First-principles data

orthorhombic ZnSb₂O(PO₄)₂ (space group P2₁2₁2₁, #19) was studied in r2SCAN meta-GGA, where its occupation n_3d per Zn atom equals 10, its mean energy of the filled zinc 3d states measured from the valence band edge equals -4.12 eV, its occupation n_5s per Sb atom equals 1.6, its mean energy of the filled antimony 5s states measured from the valence band edge equals -5.74 eV, its occupation n_5p per Sb atom equals 1.4 and its mean energy of the filled antimony 5p states measured from the valence band edge equals -3.67 eV.

Within r2SCAN meta-GGA, NiPt3 (space group Imm2) is found to have an unscreened intraband plasma energy of 6.03 eV, a smallest principal Drude plasma energy ħω_p of 5.01 eV, a negative of the ratio of the real to the imaginary part of the permittivity at 633 nm of 0.73, a solar absorptance of an opaque sample of 27 %, a luminous transmittance T_lum for a 10 nm thin film of 20 % and a width of the hyperbolic region of 0.00 eV.

Within r2SCAN meta-GGA, Rh5Pt (space group Amm2) is found to have a magnitude of the spin contribution to the platinum magnetic moment in the presence of SOC of 0.16 μB and a net spin magnetic moment including spin–orbit interaction of 1.37 μB per formula unit.

Within r2SCAN meta-GGA, orthorhombic K₃Y(BO₃)₂ (space group Pnnm, #58) is found to have an electron effective mass along a of 0.43 m_e, an electron effective mass along the b axis of 0.68 m_e and a m_e* along c of 0.69 m_e.

trigonal La₂Rh₃PdIn₂ (space group P3m1, #156) was studied in r2SCAN meta-GGA, where its V_zz(Pd) equals 2.25 ×10²¹ V/m², its asymmetry parameter η of the Pd EFG tensor equals 0.00, its modulus of the palladium nuclear quadrupole coupling e²Qq/h equals 36.0 MHz and its highest Pd NQR frequency equals 10.8 MHz.

Ru2GaGe (space group P4/mmm) was studied in r2SCAN meta-GGA, where its electronic DOS at the Fermi energy equals 0.47 per eV per atom.

cubic Rb₄CaCd₃Br₁₂ (space group Im3̄m, #229) was studied in r2SCAN + SOC, where its SOC-induced valence-band spin splitting equals 0.00 meV, its linear spin-splitting coefficient for holes equals 0.00 eV Å, its CB spin splitting equals 0.00 meV and its conduction band spin splitting parameter α_c equals 0.00 eV Å.

orthorhombic CaLaRhCu (space group Amm2, #38) was studied in r2SCAN meta-GGA, where its unscreened intraband plasma energy equals 3.70 eV, its smallest principal Drude plasma energy ħω_p equals 3.59 eV, its lowest-energy plasmon equals 10.69 eV, its negative of the ratio of the real to the imaginary part of the permittivity at 633 nm equals 0.01, its solar absorptance of an opaque sample equals 44 % and its luminous transmittance T_lum for a 10 nm thin film equals 27 %.

Within r2SCAN meta-GGA, trigonal K₃Li₂HgF₈ (space group P3̄m1, #164) is found to have a calculated energy band gap of 0.00 eV.

Cu2MgMn4(PO4)6 (space group P1) was studied in r2SCAN+U, where its closest P–O contact distance equals 1.49 Å, its closest Mn–O contact distance equals 1.84 Å, its closest Cu–O contact distance equals 1.92 Å and its closest Mg–O contact distance equals 2.02 Å.

Within r2SCAN meta-GGA, orthorhombic Zr₃Ir₂CuZn₂Al (space group Amm2, #38) is found to have a closest Cu–Al contact distance of 2.47 Å, a closest Cu–Zn contact distance of 2.50 Å, a closest Ir–Al contact distance of 2.69 Å and a closest Zr–Ir contact distance of 2.75 Å.

tetragonal LaMg₄Sn₂ (space group P4₂/mnm, #136) was studied in r2SCAN meta-GGA, where its occupation n_5p per Sn atom equals 4.0 and its normalized first moment of the occupied Sn 5p projected density of states about E_F equals -2.61 eV.

Within r2SCAN+rVV10, orthorhombic Cs₂Mg₃GeAs₄ (space group C222, #21) is found to have a closest Ge–As contact distance of 2.51 Å, a closest Mg–As contact distance of 2.63 Å and a closest Cs–As contact distance of 3.74 Å.

Ca4AlTi3Si4O19F (space group P-1) was studied in r2SCAN shifted to the HSE06 gap, where its refractive index (589 nm, 47° from c) equals 1.86, its refractive index (589 nm, 43° from c) equals 1.87 and its RI at 589 nm (along b) equals 2.00.

Within r2SCAN+rVV10, monoclinic La₆CP₂Se₃ (space group C2/m, #12) is found to have an unscreened intraband plasma energy of 3.31 eV, a smallest principal Drude plasma energy ħω_p of 3.05 eV, a lowest-energy plasmon of 1.22 eV, a width of the transparency window above the plasmon of 0.00 eV, a solar absorptance of an opaque sample of 69 % and a luminous transmittance T_lum for a 10 nm thin film of 65 %.

When ZnIn2Se4 (I-4) is measured, the band gap is 1.82 eV (defect chalcopyrite, 298 K). tetragonal ZnIn₂Se₄ (space group I4̄, #82) was studied in GW (G₀W₀@r2SCAN), where its calculated energy band gap equals 2.22 eV.

CsCuVCl6 (space group C2) was studied in r2SCAN+U+rVV10, where its effective mass of holes at 6° to the a-axis equals 11 m_e.

monoclinic AlHBr₄ (space group C2/c, #15) was studied in HSE06 hybrid DFT, where its calculated energy band gap equals 4.98 eV.

orthorhombic CaY₂S₃ (space group Immm, #71) was studied in r2SCAN meta-GGA, where its absorptive part of the interband relative permittivity at 3 eV equals 0.77 and its absorptive part of the interband relative permittivity at 5 eV equals 3.8.

trigonal HfZr₂Ru₃ (space group P3̄m1, #164) was studied in r2SCAN meta-GGA, where its modulus of elasticity in shear equals 95.1 GPa, its elastic modulus equals 246 GPa, its Poisson's ratio (μ) equals 0.29, its ρ equals 10.7 g/cm3, its bulk modulus −V(∂P/∂V) equals 198 GPa and its universal anisotropy equals 0.43.

Neptunium-237 Mössbauer spectra of orthorhombic Bi₂HgNpO₈ (space group Cmmm, #65) was studied in r2SCAN meta-GGA, where its isomeric shift of Np referred to NpAl₂ equals -80 mm/s.

Within r2SCAN meta-GGA, tetragonal Ti₂Ni₂Pt (space group P4/mbm, #127) is found to have a ratio of absorption cross-section to particle volume for a small sphere suspended in water at wavelengths of 400 to 700 nm of 9.1 μm²/μm³ and a ratio of absorption cross-section to particle volume for a small sphere suspended in water at wavelengths of 700 to 1350 nm of 4.4 μm²/μm³.

Within r2SCAN meta-GGA, hexagonal LaFe₂Ni₃ (space group P6/mmm, #191) is found to have a ratio of absorption cross-section to particle volume for a small sphere suspended in water at wavelengths of 400 to 700 nm of 13 μm²/μm³ and a ratio of absorption cross-section to particle volume for a small sphere suspended in water at wavelengths of 700 to 1350 nm of 4.5 μm²/μm³.

orthorhombic RhPSe (space group Pmn2₁, #31) was studied in r2SCAN meta-GGA, where its calculated energy band gap equals 0.11 eV.